Relaxed structures from a DFT study of interstitial H in amorphous In-Ta oxide (In:Ta = 5:1)

They can include metastable forms and reference structures, such as a clean host or a free molecule. Learned potentials proposed many of the starting structures, and made any amorphous part.

A periodic cell (HIn50O100Ta10, charge +1), relaxed in r2SCAN:
161
Lattice="12.7196 0 0 0 12.7196 0 0 0 12.7196" pbc="T T T"
O 5.061 6.341 0.097
O 0.309 9.494 0.114
O 5.141 10.86 0.065
In 8.893 8.422 0.329
In 3.982 2.067 0.433
In 7.19 4.953 0.382
O 10.126 10.197 0.476
O 7.425 11.622 0.584
In 10.41 3.007 0.679
O 3.332 9.209 0.745
O 3.126 4.029 0.913
Ta 3.328 11.338 0.861
O 12.302 2.259 1.007
O 8.344 3.374 1.173
O 8.539 6.455 1.155
O 6.841 8.64 1.295
O 5.765 2.423 1.385
O 9.684 0.825 1.509
In 7.513 1.277 1.522
In 1.298 3.253 1.538
O 3.976 0.154 1.724
H 0.342 11.548 1.72
In 3.96 5.652 1.784
O 12.071 6.944 1.767
In 11.894 9.107 1.816
O 0.035 12.466 1.822
O 6.119 5.165 2.237
In 6.71 10.538 2.196
O 2.165 10.976 2.318
O 10.586 4.096 2.594
In 10.244 6.257 2.624
O 9.835 8.402 2.565
In 7.169 7.106 2.784
O 2.759 6.937 2.885
O 2.111 1.902 3.005
In 2.965 9.042 3.04
O 6.707 12.491 2.964
In 10.941 0.023 3.052
O 4.799 10.301 3.053
O 0.841 4.427 3.217
O 11.256 10.543 3.207
In 5.636 3.238 3.285
O 0.803 8.787 3.272
In 8.718 3.736 3.4
In 0.74 6.549 3.443
In 1.533 0.032 3.594
O 7.671 2.05 3.611
O 3.838 4.408 3.648
O 5.369 7.527 3.711
O 7.711 9.298 3.792
O 9.189 11.652 3.763
O 8.464 5.806 3.865
In 4.811 12.504 3.901
Ta 9.601 9.773 4.08
O 11.811 1.566 4.202
In 11.752 3.715 4.346
O 11.459 5.927 4.397
O 5.053 1.743 4.556
In 2.335 3.183 4.639
O 3.048 11.924 4.743
In 7.817 0.199 4.793
In 4.81 5.86 4.755
In 5.532 9.379 4.916
O 0.148 11.834 4.865
O 11.055 8.641 4.992
In 0.101 9.771 4.957
O 6.308 4.409 5.115
O 3.378 9.068 5.29
O 9.638 3.65 5.413
O 0.606 7.202 5.542
O 6.105 11.385 5.459
O 0.646 3.855 5.79
O 9.786 0.502 6.015
O 1.652 1.344 5.978
In 8.169 5.181 6.009
O 9.244 10.111 5.982
In 12.172 0.647 6.143
O 9.436 6.913 6.227
Ta 11.377 6.942 6.166
O 6.417 8.051 6.244
O 3.586 3.231 6.317
In 5.755 2.578 6.429
O 3.926 6.195 6.542
In 2.858 10.959 6.526
O 7.255 0.99 6.679
In 2.27 7.62 6.686
O 1.184 9.655 6.822
In 8.271 8.532 6.93
O 4.479 0.608 6.961
In 9.274 2.283 7.119
O 11.51 5.289 7.21
O 11.668 2.364 7.37
O 7.496 3.61 7.365
Ta 2.873 1.416 7.472
In 9.548 11.676 7.47
Ta 0.051 3.924 7.62
In 6.094 12.06 7.55
O 11.621 8.005 7.709
O 11.673 11.809 7.654
In 5.481 7.019 7.823
O 1.513 5.691 7.854
O 7.427 6.075 7.877
O 4.431 10.691 7.917
O 2.066 12.409 7.944
In 3.389 4.583 8.004
O 7.728 10.772 8.121
O 1.818 2.956 8.223
O 3.534 8.146 8.275
O 4.655 2.712 8.402
In 12.651 9.757 8.55
O 9.666 0.56 8.925
O 8.686 8.411 8.919
O 9.294 3.419 9.025
O 5.166 5.349 9.014
O 6.079 8.611 9.054
Ta 7.671 4.728 9.253
Ta 4.289 9.449 9.431
In 11.623 0.082 9.607
O 12.673 3.836 9.592
O 6.247 0.27 9.657
O 3.243 1.229 9.69
In 10.425 7.579 9.693
O 10.796 9.728 9.656
O 1.057 8.431 9.832
O 6.895 2.86 9.853
O 9.178 5.709 9.89
In 1.203 6.332 9.855
Ta 7.566 9.635 9.899
Ta 5.205 1.898 10.039
O 0.279 11.164 10.072
In 2.084 12.219 10.136
O 2.706 4.779 10.191
O 11.865 6.207 10.207
In 8.635 1.726 10.309
O 0.527 1.091 10.425
In 1.742 2.865 10.448
In 10.777 4.292 10.443
O 5.796 10.565 10.365
O 3.04 10.411 10.48
O 4.109 8.094 10.922
O 8.174 11.209 10.859
In 4.597 5.316 11.043
O 6.863 5.14 11.053
O 10.263 2.404 11.382
O 4.656 3.161 11.36
O 7.473 8.576 11.465
In 11.564 10.111 11.519
Ta 6.353 12.008 11.619
In 2.014 8.713 11.75
O 11.244 12.315 11.712
O 4.98 0.627 11.763
O 10.584 7.952 11.865
O 7.737 0.843 11.976
O 1.412 6.695 12.003
O 1.972 2.086 12.426
In 12.094 6.545 12.387
O 2.087 12.062 12.396
In 0.257 0.693 12.548
O 11.059 4.788 12.482
In 5.299 8.502 12.581
In 9.39 12.101 12.645

A periodic cell (HIn50O100Ta10, charge +1), relaxed in HSE06:
161
Lattice="12.7196 0 0 0 12.7196 0 0 0 12.7196" pbc="T T T"
O 4.974 6.353 0.079
O 0.286 9.477 0.113
O 5.117 10.872 0.058
In 8.889 8.421 0.328
In 3.992 2.058 0.422
In 7.236 4.936 0.37
O 10.086 10.198 0.443
O 7.396 11.636 0.59
In 10.419 3.03 0.676
O 3.304 9.226 0.736
Ta 3.316 11.343 0.857
O 12.303 2.271 0.984
O 3.134 3.982 0.966
O 8.358 3.369 1.179
O 8.538 6.462 1.156
O 6.808 8.628 1.279
O 5.767 2.383 1.401
O 9.676 0.804 1.5
In 7.52 1.264 1.529
In 1.303 3.221 1.56
O 3.955 0.151 1.726
H 0.346 11.571 1.724
In 3.949 5.633 1.782
O 12.076 6.94 1.776
In 11.911 9.091 1.834
O 0.047 12.487 1.822
O 6.112 5.154 2.183
In 6.695 10.53 2.189
O 2.163 10.976 2.323
O 10.585 4.116 2.598
In 10.246 6.277 2.648
O 9.86 8.41 2.561
In 7.151 7.074 2.751
O 2.758 6.948 2.855
In 10.953 0.037 3.033
In 2.953 9.048 3.044
O 6.714 12.474 2.983
O 2.072 1.894 3.052
O 4.802 10.27 3.058
O 0.844 4.433 3.206
O 11.248 10.552 3.17
In 5.637 3.228 3.274
O 0.803 8.792 3.298
In 8.731 3.737 3.403
In 0.75 6.549 3.444
In 1.553 0.006 3.599
O 7.689 2.053 3.597
O 3.852 4.409 3.661
O 5.413 7.491 3.757
O 7.741 9.341 3.751
O 9.233 11.689 3.808
O 8.454 5.803 3.851
In 4.828 12.489 3.928
Ta 9.611 9.798 4.072
O 11.764 1.582 4.21
In 11.767 3.728 4.332
O 11.474 5.94 4.394
O 5.069 1.738 4.548
In 2.342 3.179 4.656
In 7.827 0.219 4.785
In 4.828 5.83 4.778
O 3.059 11.92 4.758
In 5.527 9.359 4.924
O 0.135 11.845 4.851
O 11.061 8.661 4.992
In 0.099 9.787 4.972
O 6.325 4.391 5.099
O 3.378 9.06 5.283
O 9.636 3.676 5.408
O 0.624 7.192 5.549
O 6.078 11.357 5.458
O 0.653 3.858 5.777
O 1.648 1.344 6.003
In 8.171 5.183 6.005
O 9.248 10.123 5.974
O 9.773 0.544 6.05
In 12.159 0.66 6.135
O 9.447 6.906 6.229
Ta 11.391 6.952 6.164
O 3.594 3.232 6.323
O 6.439 8.081 6.277
In 5.757 2.559 6.424
In 2.867 10.958 6.537
O 3.946 6.199 6.55
O 7.23 0.966 6.653
In 2.291 7.626 6.677
O 1.186 9.668 6.821
In 8.305 8.54 6.919
O 4.48 0.618 6.967
In 9.3 2.323 7.11
O 11.541 5.301 7.198
O 11.675 2.392 7.346
O 7.505 3.594 7.354
Ta 2.876 1.419 7.478
In 9.538 11.709 7.466
In 6.089 12.05 7.531
Ta 0.07 3.934 7.608
O 11.655 11.831 7.646
O 11.631 8.013 7.689
In 5.493 7.029 7.835
O 1.527 5.678 7.864
O 7.412 6.039 7.877
O 4.437 10.695 7.914
O 2.088 12.412 7.948
In 3.394 4.583 8.016
O 7.739 10.796 8.128
O 1.822 2.96 8.222
O 3.55 8.165 8.257
O 4.662 2.716 8.404
In 12.671 9.72 8.57
O 8.69 8.429 8.908
O 9.679 0.545 8.965
O 9.293 3.416 9.017
O 5.141 5.37 9.028
O 6.071 8.613 9.069
Ta 7.673 4.705 9.251
Ta 4.281 9.46 9.433
In 11.626 0.053 9.608
O 12.665 3.835 9.578
O 6.222 0.267 9.655
O 3.237 1.239 9.689
In 10.396 7.572 9.726
O 10.836 9.68 9.682
O 1.096 8.409 9.817
O 6.902 2.845 9.85
O 9.166 5.69 9.89
In 1.189 6.314 9.859
Ta 7.55 9.639 9.894
Ta 5.202 1.89 10.033
O 0.276 11.157 10.058
In 2.073 12.226 10.126
O 2.695 4.766 10.207
O 11.852 6.213 10.2
In 8.642 1.724 10.313
O 0.518 1.084 10.424
In 1.73 2.86 10.443
In 10.781 4.296 10.437
O 3.024 10.43 10.446
O 5.788 10.564 10.368
O 4.091 8.143 10.928
O 8.144 11.211 10.861
In 4.598 5.282 11.049
O 6.864 5.116 11.065
O 10.231 2.443 11.391
O 4.666 3.15 11.361
O 7.518 8.588 11.448
In 11.548 10.116 11.538
Ta 6.346 12.008 11.616
In 1.998 8.707 11.742
O 11.241 12.312 11.719
O 4.983 0.633 11.757
O 10.575 7.93 11.885
O 7.74 0.83 11.967
O 1.383 6.703 11.992
O 1.972 2.088 12.419
In 12.083 6.544 12.394
O 2.08 12.058 12.393
In 0.256 0.699 12.541
O 11.067 4.791 12.466
In 5.247 8.499 12.602
In 9.372 12.097 12.637

A periodic cell (In50O100Ta10), relaxed in HSE06:
160
Lattice="12.7196 0 0 0 12.7196 0 0 0 12.7196" pbc="T T T"
O 0.322 9.454 0.002
O 5.123 10.872 0.007
O 4.995 6.328 0.068
In 3.964 2.07 0.433
In 7.182 4.964 0.38
In 8.861 8.424 0.364
O 9.889 10.249 0.402
O 7.312 11.792 0.617
In 10.418 3.069 0.691
O 3.343 9.205 0.737
Ta 3.378 11.313 0.86
O 12.273 2.225 1.028
O 3.085 3.995 0.956
O 8.515 6.44 1.111
O 8.332 3.395 1.178
O 6.807 8.685 1.301
O 5.731 2.412 1.408
O 9.624 0.866 1.482
In 7.478 1.29 1.542
In 1.259 3.224 1.568
O 3.94 0.137 1.745
In 3.94 5.626 1.77
O 12.058 6.948 1.864
In 0.103 10.124 1.894
O 12.662 12.309 1.859
O 6.088 5.189 2.219
In 6.696 10.602 2.196
O 2.138 10.908 2.289
O 10.59 4.12 2.613
In 10.272 6.317 2.685
In 7.257 7.16 2.783
O 9.38 8.266 2.756
O 2.786 6.939 2.902
In 10.915 0.056 2.988
O 4.773 10.349 3.019
O 6.661 12.537 3.019
O 2.02 1.872 3.057
In 3.084 9.017 3.134
O 11.145 10.411 3.081
O 0.85 4.441 3.229
In 5.642 3.269 3.29
In 8.735 3.742 3.393
In 0.722 6.601 3.411
O 0.932 8.878 3.387
In 1.428 12.694 3.539
O 7.646 2.092 3.622
O 3.836 4.419 3.659
O 5.459 7.565 3.733
O 9.245 11.733 3.787
O 8.449 5.772 3.872
O 7.606 9.599 3.862
In 4.763 12.542 3.94
Ta 9.608 9.765 4.033
O 11.765 1.564 4.221
In 11.773 3.715 4.338
O 4.993 1.793 4.545
O 11.466 5.903 4.456
In 2.335 3.181 4.639
In 4.805 5.903 4.716
O 2.972 11.945 4.722
In 7.816 0.2 4.785
O 0.052 11.743 4.83
In 5.621 9.424 4.931
O 11.015 8.602 4.974
O 6.267 4.437 5.136
In 0.074 9.672 5.107
O 3.464 9.088 5.321
O 9.62 3.674 5.419
O 0.604 7.26 5.534
O 6.013 11.436 5.488
O 0.647 3.851 5.8
O 1.58 1.315 6.047
In 8.132 5.184 6.004
O 9.28 10.137 5.969
O 9.765 0.544 6.082
In 12.131 0.607 6.128
Ta 11.354 6.914 6.188
O 3.533 3.219 6.337
O 9.424 6.891 6.283
O 6.475 8.075 6.272
In 5.715 2.58 6.42
O 3.929 6.204 6.509
In 2.888 10.959 6.508
O 7.214 0.998 6.643
In 2.264 7.593 6.728
In 8.323 8.583 6.933
O 1.23 9.651 6.88
O 4.451 0.646 6.965
In 9.263 2.333 7.087
O 11.535 5.292 7.242
O 11.653 2.372 7.356
O 7.481 3.604 7.356
Ta 2.829 1.408 7.489
In 9.548 11.697 7.479
Ta 0.039 3.884 7.619
In 6.078 12.088 7.55
O 11.634 8.031 7.674
O 11.663 11.814 7.66
In 5.482 7.029 7.802
O 1.534 5.712 7.877
O 7.394 6.034 7.915
O 4.439 10.717 7.913
In 3.356 4.587 8.002
O 2.098 12.387 7.967
O 7.731 10.794 8.124
O 1.785 2.952 8.245
O 3.585 8.17 8.233
O 4.643 2.744 8.414
In 12.699 9.692 8.627
O 8.687 8.435 8.929
O 9.693 0.495 9.016
O 9.301 3.418 8.999
O 5.052 5.407 9.01
O 6.074 8.615 9.048
Ta 7.688 4.701 9.259
Ta 4.29 9.469 9.409
O 6.179 0.282 9.634
O 12.657 3.85 9.599
O 3.211 1.252 9.703
In 10.389 7.569 9.738
O 10.848 9.671 9.699
In 11.634 12.718 9.651
O 6.895 2.85 9.841
O 1.163 8.361 9.772
O 9.187 5.684 9.909
In 1.168 6.269 9.903
Ta 7.527 9.631 9.906
Ta 5.186 1.923 10.033
O 0.286 11.139 10.086
In 2.066 12.223 10.15
O 2.657 4.73 10.243
In 8.669 1.757 10.289
O 11.851 6.253 10.259
O 5.775 10.582 10.335
O 3.022 10.417 10.431
O 0.498 1.056 10.5
In 1.691 2.832 10.485
In 10.805 4.346 10.494
O 4.122 8.14 10.917
O 8.104 11.206 10.875
O 6.853 5.12 11.04
In 4.572 5.295 11.028
O 10.209 2.509 11.409
O 4.661 3.169 11.373
O 7.444 8.578 11.461
In 11.411 10.058 11.62
Ta 6.33 12.044 11.582
In 2.053 8.705 11.689
O 4.962 0.658 11.753
O 11.225 12.277 11.758
O 7.728 0.86 11.895
O 10.533 7.951 11.892
O 1.391 6.729 12.021
O 2.124 12.013 12.412
O 1.95 2.045 12.469
O 11.191 4.806 12.512
In 12.095 6.655 12.517
In 5.292 8.483 12.587
In 9.318 12.163 12.621
In 0.247 0.603 12.652

A periodic cell (HIn50O100Ta10, charge -1), relaxed in r2SCAN:
161
Lattice="12.7196 0 0 0 12.7196 0 0 0 12.7196" pbc="T T T"
O 0.202 9.322 0.053
O 5.05 10.778 0.083
In 7.136 4.979 0.396
In 8.881 8.413 0.424
O 9.858 10.272 0.438
In 3.934 2.198 0.463
O 7.276 11.722 0.595
In 10.422 3.081 0.708
Ta 3.349 11.5 0.717
O 3.064 4.217 0.863
O 12.27 2.232 1.11
O 8.554 6.405 1.145
O 8.329 3.408 1.185
O 3.84 7.955 1.337
O 6.891 8.675 1.346
O 5.744 2.53 1.365
O 9.629 0.882 1.489
In 7.46 1.329 1.535
In 1.242 3.378 1.505
O 3.898 0.264 1.722
In 3.917 5.878 1.705
O 12.118 6.944 1.901
In 0.216 10.139 1.917
O 0.099 12.32 1.937
O 2.366 10.64 2.018
In 6.712 10.58 2.236
O 6.072 5.292 2.293
O 10.598 4.126 2.62
In 10.294 6.323 2.672
In 7.232 7.15 2.836
O 9.441 8.287 2.753
In 10.947 0.017 2.964
O 2.078 1.992 2.953
O 6.65 12.569 2.958
O 11.185 10.457 3.054
O 0.802 4.463 3.242
In 3.254 8.88 3.168
O 4.849 10.378 3.165
In 5.634 3.319 3.295
In 8.727 3.757 3.389
O 1.025 8.899 3.411
O 3.827 4.357 3.549
In 0.708 6.623 3.533
O 2.812 6.777 3.534
O 7.639 2.105 3.638
In 1.298 0.283 3.772
O 5.484 7.63 3.848
O 9.243 11.753 3.776
O 8.474 5.785 3.894
O 7.661 9.603 3.915
In 4.715 12.542 3.877
Ta 9.651 9.782 4.033
O 11.889 1.526 4.202
In 11.743 3.711 4.366
O 5.041 1.77 4.541
O 11.462 5.924 4.491
In 2.306 3.298 4.57
In 4.62 5.937 4.641
O 2.886 11.913 4.613
In 7.778 0.194 4.779
O 12.717 11.757 4.913
O 11.049 8.631 4.965
In 5.66 9.478 5.014
O 6.196 4.491 5.146
In 0.133 9.686 5.122
O 9.655 3.667 5.404
O 3.487 9.128 5.404
O 6.097 11.516 5.475
O 0.559 7.345 5.627
O 0.631 3.91 5.803
O 1.599 1.359 5.883
In 8.098 5.238 5.974
O 9.344 10.181 5.985
O 9.8 0.542 6.098
In 12.067 0.6 6.202
O 9.402 6.958 6.244
Ta 11.322 6.958 6.215
O 3.517 3.231 6.283
O 6.505 8.114 6.313
In 5.74 2.62 6.389
O 3.923 6.197 6.537
In 2.908 11.018 6.492
O 7.241 1.028 6.681
In 2.308 7.658 6.703
O 4.396 0.561 6.922
O 1.248 9.701 6.926
In 8.337 8.657 6.962
In 9.251 2.332 7.088
O 7.506 3.637 7.305
O 11.481 5.327 7.275
Ta 2.822 1.447 7.399
O 11.662 2.391 7.364
In 9.535 11.695 7.52
Ta 0.031 3.948 7.623
In 6.088 12.082 7.553
O 11.555 8.078 7.729
O 11.655 11.803 7.74
In 5.511 7.015 7.786
O 4.513 10.637 7.826
O 1.491 5.682 7.856
O 7.445 6.077 7.894
O 1.984 12.465 7.882
In 3.366 4.594 7.962
O 7.728 10.761 8.123
O 1.766 2.946 8.206
O 4.626 2.679 8.336
O 3.578 8.075 8.305
In 12.643 9.776 8.617
O 9.646 0.504 9.044
O 9.309 3.39 9.002
O 5.164 5.318 8.95
O 8.688 8.417 8.958
O 6.106 8.604 9.047
Ta 7.725 4.697 9.209
Ta 4.291 9.44 9.412
O 6.144 0.219 9.646
O 12.671 3.897 9.608
In 11.575 0.028 9.723
O 3.19 1.27 9.658
O 6.852 2.787 9.721
In 10.418 7.591 9.727
O 1.103 8.391 9.738
O 10.777 9.75 9.721
O 9.258 5.699 9.829
In 1.187 6.283 9.879
Ta 7.537 9.597 9.946
Ta 5.162 1.864 9.99
In 1.993 12.29 10.076
O 2.718 4.74 10.161
O 3.012 10.528 10.184
O 0.245 11.154 10.161
In 8.625 1.781 10.323
O 11.88 6.285 10.298
In 1.693 2.865 10.449
O 5.764 10.539 10.388
O 0.452 1.123 10.497
In 10.819 4.381 10.523
O 8.094 11.222 10.875
O 6.994 4.987 10.978
In 4.645 5.214 10.955
O 4.143 8.183 10.951
O 4.671 3.111 11.347
O 10.207 2.521 11.42
O 7.442 8.539 11.496
In 1.977 8.745 11.618
Ta 6.283 11.995 11.612
In 11.371 10.075 11.656
O 4.881 0.578 11.779
O 11.214 12.319 11.829
O 7.66 0.883 11.935
O 10.508 7.95 11.894
O 1.437 6.732 11.982
O 2.045 12.187 12.304
O 1.931 2.178 12.459
O 11.295 4.802 12.547
In 12.135 6.722 12.536
In 5.351 8.328 12.641
In 9.275 12.173 12.63
In 0.249 0.664 12.682
O 5.296 6.128 12.651
H 2.916 9.759 12.654

A periodic cell (HIn50O100Ta10, charge -1), relaxed in HSE06:
161
Lattice="12.7196 0 0 0 12.7196 0 0 0 12.7196" pbc="T T T"
O 0.203 9.373 0.077
O 5.039 10.812 0.074
In 3.951 2.199 0.434
In 7.148 4.979 0.368
In 8.857 8.403 0.41
O 9.811 10.257 0.414
O 7.263 11.739 0.594
In 10.427 3.1 0.701
Ta 3.34 11.499 0.717
O 3.074 4.195 0.898
O 12.277 2.247 1.076
O 8.541 6.41 1.138
O 8.329 3.413 1.174
O 6.877 8.668 1.334
O 5.736 2.496 1.382
O 3.881 7.926 1.358
O 9.621 0.862 1.487
In 7.463 1.325 1.537
In 1.261 3.347 1.527
O 3.872 0.259 1.714
In 3.932 5.859 1.705
O 12.109 6.927 1.908
In 0.216 10.166 1.944
O 2.375 10.613 2.007
O 0.103 12.335 1.967
In 6.684 10.58 2.208
O 6.066 5.275 2.26
O 10.594 4.136 2.619
In 10.291 6.342 2.703
In 7.228 7.12 2.805
O 9.408 8.277 2.795
In 10.944 0.031 2.97
O 2.056 1.994 3.002
O 11.147 10.465 3.027
O 6.636 12.563 2.953
O 0.802 4.467 3.233
In 3.248 8.874 3.16
O 4.847 10.361 3.163
In 5.628 3.311 3.291
In 8.731 3.755 3.373
O 1.013 8.917 3.425
In 0.71 6.625 3.53
O 2.81 6.783 3.526
O 7.649 2.107 3.618
O 3.836 4.363 3.568
In 1.285 0.296 3.822
O 9.271 11.795 3.841
O 8.463 5.77 3.882
O 5.535 7.603 3.874
O 7.667 9.683 3.888
In 4.708 12.536 3.876
Ta 9.638 9.805 4.043
O 11.869 1.533 4.213
In 11.75 3.72 4.356
O 5.061 1.761 4.535
O 11.471 5.937 4.491
In 2.305 3.318 4.581
In 4.629 5.934 4.646
O 2.887 11.925 4.628
In 7.741 0.191 4.762
O 12.699 11.76 4.922
O 11.048 8.652 4.975
In 5.678 9.472 4.999
O 6.197 4.482 5.137
In 0.127 9.695 5.136
O 9.654 3.685 5.383
O 3.499 9.13 5.388
O 6.065 11.509 5.471
O 0.571 7.341 5.631
O 0.632 3.915 5.793
O 1.589 1.352 5.906
In 8.091 5.235 5.961
O 9.325 10.175 5.993
O 9.811 0.568 6.156
In 12.042 0.601 6.215
Ta 11.332 6.967 6.215
O 3.513 3.23 6.285
O 9.41 6.943 6.25
O 6.515 8.149 6.338
In 5.737 2.607 6.382
O 3.921 6.21 6.527
In 2.922 11.014 6.495
O 7.23 1.012 6.651
In 2.332 7.684 6.671
O 4.406 0.587 6.931
O 1.255 9.709 6.917
In 8.359 8.64 6.973
In 9.268 2.37 7.054
O 11.674 2.413 7.342
O 7.516 3.629 7.286
O 11.505 5.338 7.261
Ta 2.824 1.449 7.401
In 9.528 11.71 7.53
In 6.083 12.078 7.542
Ta 0.045 3.957 7.616
O 11.561 8.084 7.718
O 11.643 11.794 7.745
In 5.506 7.03 7.785
O 4.509 10.652 7.835
O 1.49 5.662 7.873
O 7.419 6.048 7.891
O 2.019 12.464 7.886
In 3.353 4.598 7.956
O 7.729 10.78 8.137
O 1.768 2.945 8.206
O 4.637 2.696 8.336
O 3.582 8.105 8.281
In 12.665 9.755 8.629
O 5.093 5.357 8.944
O 9.314 3.363 8.98
O 8.702 8.441 8.968
O 6.097 8.611 9.049
O 9.665 0.44 9.12
Ta 7.751 4.675 9.195
Ta 4.284 9.448 9.418
O 6.134 0.224 9.636
O 12.659 3.878 9.596
O 3.193 1.284 9.657
O 6.87 2.777 9.713
In 10.417 7.583 9.746
O 1.134 8.383 9.737
In 11.592 12.705 9.741
O 9.283 5.676 9.789
O 10.837 9.7 9.758
In 1.185 6.283 9.888
Ta 7.517 9.604 9.94
Ta 5.17 1.868 9.976
O 0.272 11.154 10.136
In 2.004 12.297 10.072
O 2.69 4.73 10.19
O 3.019 10.541 10.186
In 8.639 1.769 10.313
O 11.884 6.283 10.295
In 1.678 2.857 10.447
O 5.757 10.547 10.385
O 0.45 1.11 10.511
In 10.829 4.376 10.514
In 4.632 5.199 10.936
O 4.143 8.2 10.949
O 8.074 11.208 10.885
O 7.02 4.981 10.95
O 4.694 3.117 11.335
O 10.174 2.556 11.425
O 7.434 8.539 11.483
In 1.951 8.758 11.623
Ta 6.284 12.005 11.604
In 11.354 10.055 11.691
O 4.9 0.603 11.762
O 7.677 0.867 11.92
O 10.505 7.927 11.918
O 11.225 12.291 11.853
O 1.405 6.759 11.987
O 2.04 12.181 12.306
O 1.945 2.179 12.459
O 11.281 4.804 12.529
In 12.121 6.699 12.548
O 5.297 6.106 12.618
In 5.347 8.297 12.63
In 9.271 12.168 12.628
In 0.254 0.658 12.688
H 2.937 9.727 12.655

A periodic cell (In50O100Ta10), relaxed in r2SCAN:
160
Lattice="12.7196 0 0 0 12.7196 0 0 0 12.7196" pbc="T T T"
O 0.244 9.258 0.011
O 5.188 10.641 0.149
In 7.186 4.949 0.401
In 8.92 8.386 0.394
O 9.909 10.235 0.363
Ta 3.457 11.601 0.367
In 3.876 2.187 0.48
O 7.326 11.742 0.648
In 10.416 3.103 0.719
O 3.09 4.207 0.874
O 8.6 6.375 1.139
O 3.73 7.946 1.106
O 12.244 2.237 1.163
O 8.311 3.354 1.202
O 2.494 10.254 1.239
O 5.697 2.383 1.395
O 6.951 8.637 1.358
O 9.632 0.842 1.493
In 1.228 3.405 1.503
In 7.457 1.241 1.566
O 3.781 0.116 1.71
In 3.961 5.856 1.684
In 0.192 10.187 1.837
O 12.154 6.976 1.884
O 0.124 12.314 1.938
In 6.656 10.546 2.212
O 6.1 5.245 2.298
O 10.588 4.135 2.626
In 10.333 6.316 2.663
In 7.305 7.133 2.845
O 9.442 8.262 2.77
O 2.095 2.013 2.946
In 3.264 8.892 3.037
O 11.134 10.443 2.98
O 6.59 12.501 3.025
In 10.941 12.715 2.993
O 0.813 4.475 3.242
O 4.805 10.316 3.162
In 5.623 3.252 3.288
O 1.121 9.077 3.332
In 8.717 3.729 3.401
O 2.85 6.81 3.407
In 0.75 6.621 3.487
O 7.629 2.062 3.648
O 3.846 4.353 3.557
O 5.482 7.598 3.742
In 1.236 0.34 3.772
O 9.225 11.752 3.817
O 8.503 5.769 3.914
O 7.651 9.59 3.909
In 4.632 12.481 3.868
Ta 9.639 9.787 4.035
O 11.883 1.541 4.207
In 11.757 3.723 4.374
O 5.002 1.711 4.548
O 11.5 5.942 4.48
O 2.768 11.814 4.503
In 2.332 3.298 4.58
In 4.705 5.905 4.615
In 7.714 0.148 4.823
O 12.605 11.782 4.863
O 11.076 8.676 4.971
In 5.645 9.386 4.985
O 6.241 4.44 5.13
In 0.176 9.727 5.078
O 9.683 3.677 5.392
O 3.513 9.123 5.421
O 0.625 7.392 5.52
O 5.947 11.387 5.55
O 0.664 3.91 5.806
O 1.576 1.314 5.901
In 8.139 5.239 5.982
O 9.313 10.183 5.998
O 9.738 0.548 6.13
In 12.03 0.592 6.217
Ta 11.367 6.993 6.183
O 3.531 3.183 6.298
O 9.451 6.986 6.273
O 6.505 8.016 6.291
In 5.761 2.596 6.368
O 3.936 6.137 6.48
In 2.926 11.06 6.472
In 2.37 7.664 6.627
O 7.108 0.914 6.706
O 4.214 0.32 6.868
O 1.278 9.73 6.887
In 8.313 8.651 6.95
In 9.328 2.362 7.09
O 11.484 5.337 7.231
O 11.657 2.416 7.339
O 7.548 3.593 7.282
Ta 2.771 1.39 7.429
In 9.467 11.687 7.545
Ta 0.039 3.994 7.625
In 5.957 11.979 7.604
O 11.763 8.034 7.709
O 11.61 11.79 7.729
In 5.498 6.959 7.801
In 3.351 4.577 7.938
O 1.486 5.709 7.873
O 7.463 6.039 7.904
O 1.848 12.475 7.966
O 7.628 10.692 8.131
O 1.782 2.958 8.217
O 4.165 10.661 8.176
O 4.65 2.483 8.274
O 3.597 7.906 8.296
In 0.037 9.771 8.6
O 5.206 5.189 8.919
O 9.317 3.362 9.015
O 8.628 8.397 8.963
O 9.625 0.448 9.088
O 5.856 8.551 9.12
Ta 7.745 4.642 9.194
O 12.636 3.876 9.583
Ta 3.946 9.316 9.585
In 11.606 0.042 9.672
O 6.088 0.127 9.681
O 3.185 1.224 9.682
O 6.833 2.731 9.69
In 10.415 7.548 9.691
O 10.903 9.625 9.652
O 9.318 5.676 9.805
O 1.768 8.683 9.786
In 1.393 6.513 9.87
Ta 7.368 9.496 9.919
Ta 5.153 1.781 9.971
O 2.748 4.769 10.147
O 0.252 11.134 10.147
In 2.02 12.214 10.131
In 8.632 1.771 10.339
O 12.052 6.404 10.255
In 1.664 2.89 10.431
O 5.651 10.459 10.417
O 0.435 1.14 10.473
In 10.864 4.406 10.534
In 4.693 5.111 10.946
O 8.022 11.071 10.886
O 7.043 4.925 10.969
O 3.134 10.56 10.997
O 4.116 8.07 11.09
O 10.192 2.556 11.44
O 4.678 3.006 11.36
O 7.414 8.418 11.482
In 11.423 10.054 11.587
Ta 6.307 11.881 11.618
O 11.21 12.302 11.783
O 4.772 0.357 11.868
O 7.636 0.81 11.881
O 10.516 7.912 11.856
O 1.494 6.742 12.009
In 2.245 8.672 12.172
O 1.945 12.379 12.288
O 1.877 2.278 12.447
O 11.351 4.816 12.54
In 12.175 6.745 12.501
In 0.18 0.732 12.649
O 5.35 6.05 12.646
In 5.501 8.24 12.618
In 9.3 12.146 12.626
